Computed values

Ga₂CaSe₂S₂ (space group #66), electrons by r²SCAN + SOC -> maximum S²σ/τ at 300 K for abs(S) ≥ 100 μV/K 5.8 ×10¹⁰ W/(m K² s)
alpha-BaTiP₂O₈, holes by HSE06 + SOC -> highest power factor normalised by the relaxation time at 300 K 15 ×10¹⁰ W/(m K² s), highest power factor normalised by the relaxation time at 600 K 27 ×10¹⁰ W/(m K² s), highest power factor normalised by the relaxation time at 900 K 33 ×10¹⁰ W/(m K² s)
AlAgP₂Se₆ (space group #5), holes by HSE06 + SOC -> maximum S²σ/τ at 300 K for abs(S) ≥ 100 μV/K 5.2 ×10¹⁰ W/(m K² s)
C₁₂H₁₂Br₂CdN₂O₂ (space group #2), holes by r²SCAN + SOC (remark: The holes are so heavy that they may hop rather than move in bands, which the calculation assumes) -> highest power factor normalised by the relaxation time at 300 K 7.5 ×10¹⁰ W/(m K² s), highest power factor normalised by the relaxation time at 600 K 12 ×10¹⁰ W/(m K² s), highest power factor normalised by the relaxation time at 900 K 13 ×10¹⁰ W/(m K² s)
Bi₂Se₃ (bismuth(III) selenide) (space group #11), holes by HSE06 + SOC -> highest power factor normalised by the relaxation time at 300 K 15 ×10¹⁰ W/(m K² s), highest power factor normalised by the relaxation time at 600 K 29 ×10¹⁰ W/(m K² s), highest power factor normalised by the relaxation time at 900 K 41 ×10¹⁰ W/(m K² s)
ZnO (space group P3m1), electrons by r²SCAN + SOC -> highest power factor normalised by the relaxation time at 300 K 1.7 ×10¹⁰ W/(m K² s), highest power factor normalised by the relaxation time at 600 K 4.7 ×10¹⁰ W/(m K² s), highest power factor normalised by the relaxation time at 900 K 8.9 ×10¹⁰ W/(m K² s)
Ag₂S (silver sulphide) (space group #63), electrons by HSE06 + SOC -> maximum S²σ/τ at 300 K for abs(S) ≥ 100 μV/K 4.4 ×10¹⁰ W/(m K² s), maximum S²σ/τ at 600 K for abs(S) ≥ 100 μV/K 20 ×10¹⁰ W/(m K² s)
YKTe₂ (space group #166), holes by r²SCAN + SOC -> highest power factor normalised by the relaxation time at 300 K 3.7 ×10¹⁰ W/(m K² s), highest power factor normalised by the relaxation time at 600 K 9.7 ×10¹⁰ W/(m K² s), highest power factor normalised by the relaxation time at 900 K 17 ×10¹⁰ W/(m K² s)
CuYBaTeSe₂ (space group #63), electrons by HSE06 + SOC -> highest power factor normalised by the relaxation time at 300 K 3.8 ×10¹⁰ W/(m K² s), highest power factor normalised by the relaxation time at 600 K 10 ×10¹⁰ W/(m K² s), highest power factor normalised by the relaxation time at 900 K 18 ×10¹⁰ W/(m K² s)
BaSrF4 (space group I41/amd), holes by HSE06 + SOC (remark: The holes are so heavy that they may hop rather than move in bands, which the calculation assumes) -> highest power factor normalised by the relaxation time at 300 K 20 ×10¹⁰ W/(m K² s), highest power factor normalised by the relaxation time at 600 K 19 ×10¹⁰ W/(m K² s), highest power factor normalised by the relaxation time at 900 K 18 ×10¹⁰ W/(m K² s)
Zn₂BaSb₂ (space group #62), electrons by r²SCAN + SOC (remark: The undoped crystal's own electrons and holes change the coefficient by 10 μV/K or more up to 10¹⁹ per cm³ at 300 K, up to 10²⁰ at 600 K and up to 10²⁰ at 900 K, and the second set's often at heavier doping and lower temperature too. Those values hang on the overlap, and on giving electrons and holes the same relaxation time. r2SCAN can close a real gap. HSE06 gives these bands a gap of 0.05 eV) -> maximum S²σ/τ at 300 K for abs(S) ≥ 100 μV/K 3.6 ×10¹⁰ W/(m K² s), maximum S²σ/τ at 600 K for abs(S) ≥ 100 μV/K 13 ×10¹⁰ W/(m K² s), maximum S²σ/τ at 900 K for abs(S) ≥ 100 μV/K 24 ×10¹⁰ W/(m K² s)
ZrMgN₂ (space group #166), holes by HSE06 + SOC -> highest power factor normalised by the relaxation time at 300 K 20 ×10¹⁰ W/(m K² s), highest power factor normalised by the relaxation time at 600 K 48 ×10¹⁰ W/(m K² s), highest power factor normalised by the relaxation time at 900 K 83 ×10¹⁰ W/(m K² s)
In₈PtO₈ (space group #225), electrons by HSE06 + SOC -> highest power factor normalised by the relaxation time at 300 K 1.6 ×10¹⁰ W/(m K² s), highest power factor normalised by the relaxation time at 600 K 4.4 ×10¹⁰ W/(m K² s), highest power factor normalised by the relaxation time at 900 K 7.9 ×10¹⁰ W/(m K² s)
K2TeCl6 (space group P21/c), holes by r²SCAN + SOC -> highest power factor normalised by the relaxation time at 300 K 11 ×10¹⁰ W/(m K² s), highest power factor normalised by the relaxation time at 600 K 14 ×10¹⁰ W/(m K² s), highest power factor normalised by the relaxation time at 900 K 14 ×10¹⁰ W/(m K² s)
IrNbS₄ (space group #31), holes by HSE06 + SOC -> highest power factor normalised by the relaxation time at 300 K 7.3 ×10¹⁰ W/(m K² s), highest power factor normalised by the relaxation time at 600 K 11 ×10¹⁰ W/(m K² s), highest power factor normalised by the relaxation time at 900 K 16 ×10¹⁰ W/(m K² s)
Cd₂OS (space group #36), electrons by HSE06 + SOC -> highest power factor normalised by the relaxation time at 300 K 1.6 ×10¹⁰ W/(m K² s), highest power factor normalised by the relaxation time at 600 K 4.3 ×10¹⁰ W/(m K² s), highest power factor normalised by the relaxation time at 900 K 7.8 ×10¹⁰ W/(m K² s)
ZnGa2Se4 (space group P-42m), electrons by HSE06 + SOC -> maximum S²σ/τ at 300 K for abs(S) ≥ 100 μV/K 1.6 ×10¹⁰ W/(m K² s), maximum S²σ/τ at 600 K for abs(S) ≥ 100 μV/K 7.9 ×10¹⁰ W/(m K² s), maximum S²σ/τ at 900 K for abs(S) ≥ 100 μV/K 25 ×10¹⁰ W/(m K² s)
Cd2OTe (space group I-42d), holes by HSE06 + SOC -> highest power factor normalised by the relaxation time at 300 K 19 ×10¹⁰ W/(m K² s), highest power factor normalised by the relaxation time at 600 K 35 ×10¹⁰ W/(m K² s), highest power factor normalised by the relaxation time at 900 K 42 ×10¹⁰ W/(m K² s)
KAuF6 (space group R-3m), holes by HSE06 + SOC (remark: The holes are so heavy that they may hop rather than move in bands, which the calculation assumes) -> highest power factor normalised by the relaxation time at 300 K 7.3 ×10¹⁰ W/(m K² s), highest power factor normalised by the relaxation time at 600 K 5.0 ×10¹⁰ W/(m K² s), highest power factor normalised by the relaxation time at 900 K 3.7 ×10¹⁰ W/(m K² s)
ordered Sr₀.₅Ca₀.₅HfO₃ (space group #44), holes by HSE06 + SOC -> highest power factor normalised by the relaxation time at 300 K 21 ×10¹⁰ W/(m K² s), highest power factor normalised by the relaxation time at 600 K 42 ×10¹⁰ W/(m K² s), highest power factor normalised by the relaxation time at 900 K 51 ×10¹⁰ W/(m K² s)
SnSr₂Te₂S₂ (space group #11), electrons by r²SCAN + SOC (remark: The undoped crystal's own electrons and holes change the coefficient by 10 μV/K or more up to 10¹⁸ per cm³ at 600 K and up to 10¹⁹ at 900 K, and the second set's often at heavier doping and lower temperature too. Those values hang on the gap, and on giving electrons and holes the same relaxation time. r2SCAN usually makes a gap too narrow. HSE06 gives these bands a gap of 0.87 eV) -> highest power factor normalised by the relaxation time at 300 K 6.6 ×10¹⁰ W/(m K² s), highest power factor normalised by the relaxation time at 600 K 19 ×10¹⁰ W/(m K² s), highest power factor normalised by the relaxation time at 900 K 36 ×10¹⁰ W/(m K² s)
PbZrF₆ (lead hexafluorozirconate) (space group #67), holes by HSE06 + SOC -> highest power factor normalised by the relaxation time at 300 K 14 ×10¹⁰ W/(m K² s), highest power factor normalised by the relaxation time at 600 K 35 ×10¹⁰ W/(m K² s), highest power factor normalised by the relaxation time at 900 K 45 ×10¹⁰ W/(m K² s)
ordered CuGa₀.₅Al₀.₅Te₂ (space group #121), holes by r²SCAN + SOC (remark: The undoped crystal's own electrons and holes change the coefficient by 10 μV/K or more up to 10¹⁸ per cm³ at 600 K and up to 10¹⁹ at 900 K, and the second set's often at heavier doping and lower temperature too. Those values, of which some even have their sign reversed, hang on the gap, and on giving electrons and holes the same relaxation time. r2SCAN usually makes a gap too narrow. HSE06 gives these bands a gap of 0.88 eV) -> highest power factor normalised by the relaxation time at 300 K 5.5 ×10¹⁰ W/(m K² s), highest power factor normalised by the relaxation time at 600 K 22 ×10¹⁰ W/(m K² s), highest power factor normalised by the relaxation time at 900 K 45 ×10¹⁰ W/(m K² s)
AgSb(SO4)2 (space group R-3), electrons by HSE06 + SOC -> highest power factor normalised by the relaxation time at 300 K 3.2 ×10¹⁰ W/(m K² s), highest power factor normalised by the relaxation time at 600 K 7.4 ×10¹⁰ W/(m K² s), highest power factor normalised by the relaxation time at 900 K 9.8 ×10¹⁰ W/(m K² s)